SnHfFe2 (No. 225) / r2SCAN meta-GGA / elastic constant (C11) 206 GPa / elastic constant (C12) 92.6 GPa / elastic constant (C44) 93.0 GPa
PbEu (No. 123) / r2SCAN meta-GGA / elastic constant (C11) 61.7 GPa / elastic constant (C12) 24.5 GPa / elastic constant (C13) 25.1 GPa / elastic constant (C33) 79.7 GPa / elastic constant (C44) 28.5 GPa / elastic constant (C66) 22.4 GPa
GaSc2Si (No. 38) / r2SCAN meta-GGA / elastic constant (C11) 191 GPa / elastic constant (C12) 63.5 GPa / elastic constant (C13) 34.4 GPa / elastic constant (C22) 158 GPa / elastic constant (C23) 47.6 GPa / elastic constant (C33) 216 GPa
VLaN2 (No. 5) / r2SCAN meta-GGA / elastic constant (C46) 2.2 GPa
Ga3PdCa4 (No. 25) / r2SCAN meta-GGA / elastic constant (C11) 44.0 GPa / elastic constant (C12) 34.4 GPa / elastic constant (C13) 32.5 GPa / elastic constant (C22) 87.0 GPa / elastic constant (C23) 24.2 GPa / elastic constant (C33) 65.4 GPa
C13H11NSSe (P-1) / r2SCAN+rVV10 / elastic constant (C44) 15.3 GPa / elastic constant (C55) 6.0 GPa / elastic constant (C66) 6.5 GPa / elastic constant (C14) 3.2 GPa / elastic constant (C15) 0.4 GPa / elastic constant (C16) -0.6 GPa
Sn3GaMg4 (No. 25) / r2SCAN meta-GGA (remark: elastically unstable) / elastic constant (C44) -5.3 GPa / elastic constant (C55) -8.9 GPa / elastic constant (C66) 15.8 GPa
Zn3Au3Ag2 (No. 71) / r2SCAN meta-GGA / elastic constant (C11) 132 GPa / elastic constant (C12) 127 GPa / elastic constant (C13) 119 GPa / elastic constant (C22) 163 GPa / elastic constant (C23) 95.9 GPa / elastic constant (C33) 159 GPa
InTi4SiC2 (No. 187) / r2SCAN meta-GGA / elastic constant (C11) 309 GPa / elastic constant (C12) 75.8 GPa / elastic constant (C13) 77.7 GPa / elastic constant (C33) 299 GPa / elastic constant (C44) 115 GPa
Ga6Ir2Rh (No. 164) / r2SCAN meta-GGA / elastic constant (C11) 187 GPa / elastic constant (C12) 128 GPa / elastic constant (C13) 124 GPa / elastic constant (C33) 191 GPa / elastic constant (C44) 23.2 GPa / elastic constant (C14) -7.4 GPa
TaNb5Ru4 (C2/m) / r2SCAN meta-GGA / elastic constant (C11) 360 GPa / elastic constant (C12) 182 GPa / elastic constant (C13) 183 GPa / elastic constant (C22) 348 GPa / elastic constant (C23) 192 GPa / elastic constant (C33) 339 GPa
Zn2Au8Ca (No. 12) / r2SCAN meta-GGA / elastic constant (C11) 118 GPa / elastic constant (C12) 119 GPa / elastic constant (C13) 87.4 GPa / elastic constant (C22) 150 GPa / elastic constant (C23) 102 GPa / elastic constant (C33) 137 GPa
CuIrRh2Y4 (No. 123) / r2SCAN meta-GGA / elastic constant (C11) 159 GPa / elastic constant (C12) 79.8 GPa / elastic constant (C13) 88.7 GPa / elastic constant (C33) 148 GPa / elastic constant (C44) 39.9 GPa / elastic constant (C66) 24.6 GPa
Lu11Y5O24 (P1) / r2SCAN meta-GGA / elastic constant (C24) 0.2 GPa / elastic constant (C25) 0.3 GPa / elastic constant (C26) -9.3 GPa / elastic constant (C34) -0.1 GPa / elastic constant (C35) 0.3 GPa / elastic constant (C36) 9.9 GPa
Zn2ScY6 (No. 12) / r2SCAN meta-GGA / elastic constant (C11) 85.4 GPa / elastic constant (C12) 31.5 GPa / elastic constant (C13) 24.8 GPa / elastic constant (C22) 84.7 GPa / elastic constant (C23) 34.8 GPa / elastic constant (C33) 78.6 GPa
HgWO4 (C2/c) / r2SCAN meta-GGA / elastic constant (C44) 29.1 GPa / elastic constant (C55) 34.0 GPa / elastic constant (C66) 40.6 GPa / elastic constant (C15) -13.4 GPa / elastic constant (C25) -7.8 GPa / elastic constant (C35) -10.9 GPa
PtCoZr4 (No. 124) / r2SCAN meta-GGA / elastic constant (C11) 169 GPa / elastic constant (C12) 132 GPa / elastic constant (C13) 64.5 GPa / elastic constant (C33) 181 GPa / elastic constant (C44) 33.5 GPa / elastic constant (C66) 25.3 GPa
Al3Ta2Ti4C3 (No. 15) / r2SCAN meta-GGA / elastic constant (C11) 339 GPa / elastic constant (C12) 69.6 GPa / elastic constant (C13) 88.2 GPa / elastic constant (C22) 337 GPa / elastic constant (C23) 89.1 GPa / elastic constant (C33) 296 GPa
Cu5MnGe2 (No. 123) / r2SCAN meta-GGA / elastic constant (C11) 173 GPa / elastic constant (C12) 93.1 GPa / elastic constant (C13) 109 GPa / elastic constant (C33) 174 GPa / elastic constant (C44) 46.3 GPa / elastic constant (C66) 55.7 GPa
C16H26Co2O4P2 (No. 2) / r2SCAN+rVV10 / elastic constant (C44) 6.4 GPa / elastic constant (C55) 6.9 GPa / elastic constant (C66) 6.4 GPa / elastic constant (C14) -0.8 GPa / elastic constant (C15) 1.4 GPa / elastic constant (C16) -0.8 GPa
CsGa3Se2O6F6 (No. 186) / r2SCAN meta-GGA / elastic constant (C11) 125 GPa / elastic constant (C12) 35.2 GPa / elastic constant (C13) 15.4 GPa / elastic constant (C33) 37.2 GPa / elastic constant (C44) 16.4 GPa
MgY3N (No. 221) / r2SCAN meta-GGA / elastic constant (C11) 137 GPa / elastic constant (C12) 45.1 GPa / elastic constant (C44) 59.5 GPa
Mg11Cu2O13 (No. 12) / r2SCAN meta-GGA / elastic constant (C11) 327 GPa / elastic constant (C12) 107 GPa / elastic constant (C13) 53.0 GPa / elastic constant (C22) 315 GPa / elastic constant (C23) 103 GPa / elastic constant (C33) 308 GPa
NaLa(SO4)2 (P-1) / r2SCAN meta-GGA / elastic constant (C24) -7.6 GPa / elastic constant (C25) 5.6 GPa / elastic constant (C26) 4.4 GPa / elastic constant (C34) -8.1 GPa / elastic constant (C35) 0.0 GPa / elastic constant (C36) -4.6 GPa
C7H14ClNS2Sn (No. 2) / r2SCAN+rVV10 / elastic constant (C44) 6.1 GPa / elastic constant (C55) 5.9 GPa / elastic constant (C66) 6.6 GPa / elastic constant (C14) 2.4 GPa / elastic constant (C15) 1.2 GPa / elastic constant (C16) 2.1 GPa
Au4Pd3Ti (No. 71) / r2SCAN meta-GGA / elastic constant (C44) 37.9 GPa / elastic constant (C55) 64.7 GPa / elastic constant (C66) 83.7 GPa
C8H14INO2Si (No. 4) / r2SCAN+rVV10 / elastic constant (C44) 4.7 GPa / elastic constant (C55) 5.8 GPa / elastic constant (C66) 3.9 GPa / elastic constant (C15) 3.5 GPa / elastic constant (C25) 1.1 GPa / elastic constant (C35) 1.2 GPa
thortveitite-type erbium disilicate / r2SCAN meta-GGA / elastic constant (C46) 28.5 GPa
beryllium nitride (Be3N2) (No. 206) / r2SCAN meta-GGA / elastic constant (C11) 471 GPa / elastic constant (C12) 105 GPa / elastic constant (C44) 213 GPa
C6H16Cl6N4O4Re (No. 2) / r2SCAN+rVV10 / elastic constant (C11) 37.3 GPa / elastic constant (C12) 14.9 GPa / elastic constant (C13) 13.6 GPa / elastic constant (C22) 33.0 GPa / elastic constant (C23) 12.6 GPa / elastic constant (C33) 23.0 GPa
DyLiO2 (No. 14) / r2SCAN meta-GGA / elastic constant (C46) 0.0 GPa
NiTi2Si2 (No. 12) / r2SCAN meta-GGA / elastic constant (C11) 235 GPa / elastic constant (C12) 151 GPa / elastic constant (C13) 126 GPa / elastic constant (C22) 239 GPa / elastic constant (C23) 123 GPa / elastic constant (C33) 270 GPa